Calculated properties

Formula & Symmetry & Case & Theory & ΔE$_{sub}$ [eV] \\
\hline
Ta4NbN5 & P-6m2 & Zr substituting for Nb, 1 in 4 & GGA-PBEsol & -0.24 \\